First-principles data

According to GGA-PBEsol, monoclinic CdZn3S4 [No. 6] (-1.6% biaxial strain in the (100) plane) has a volume of 20.1 Å³ per atom.